Computed values

At the HSE level, Hf<sub>3</sub>SiN (Cmcm) shows an average DOS within approximately ±0.2 eV of the Fermi level of 0.323 states/eV per atom.

At the r²SCAN level, CN(010) surface (Pnnm) (15.8-Å-thick slab) shows a surface energy σ of 2.3 J m⁻².

At the r²SCAN+D3(BJ) level, a neutral Zr-site vacancy (VZr) (site 1 of 2) in zirconium diselenide (P6<sub>3</sub>/mmc) (36-atom host supercell) shows an average outward displacement of the defect's nearest neighbors of -0.264 angstrom and a largest atomic shift in the host crystal of 0.949 angstrom.

At the r²SCAN level, K<sub>4</sub>BeAs<sub>2</sub> (R-3m) shows a unit-cell parameter a of 5.674 angstrom and a c lattice constant of 25.87 angstrom. In experiments on K4BeAs2 (R-3m), a = 5.681, c = 25.8 Å.

According to GGA-PBEsol, Sr6ZnBi2 (P-62m) (remark: without LO-TO splitting) has a maximum zone-center phonon frequency (no LO-TO splitting) of 130 cm⁻¹.

At the MGGAC level, a neutral Te vacancy in Nb2Se3Te (P-6m2) (36-atom cell) shows an average DOS within approximately ±0.4 eV of the Fermi level of 0.655 states/eV per atom.

According to PET-OMat-S (machine-learned potential), CaMg<sub>6</sub>Gd (P-6m2) has an average volume per atom of 26 Å3/atom.

At the PET-OMAD-S (machine-learned potential) level, a neutral Li interstitial defect (Li<sub>i</sub>) in Ba<sub>3</sub>Sc<sub>2</sub>O<sub>7</sub> (I4/mmm) (60-atom supercell, referenced to the pure elements) shows a ΔE<sub>f</sub> of -2.2 eV.

According to r²SCAN+D4, Mg<sub>2</sub>Cd<sub>3</sub>Se<sub>2</sub>Te<sub>3</sub>(100) surface (I-4m2) (4.5-Å-thick slab) has an IP of 5.9 eV.

According to r²SCAN+rVV10, LaNiCuSi<sub>2</sub>(100) surface (P4/nmm) (8.2-Å-thick slab) has an average DOS within approximately ±0.2 eV of the Fermi level of 0.585 states/eV per atom.

At the DD-r²SCANH level, PbTi<sub>2</sub>SnO<sub>6</sub> (Amm2) shows a calculated maximum bandgap in the neighbourhood of the Fermi energy of 2.710 eV and a calculated energy gap between occupied and unoccupied states of 2.710 eV.

According to r²SCAN+D4, Al<sub>3</sub>BNP<sub>3</sub> (Cm) has a calculated VBM–CBM gap of 0.6 eV.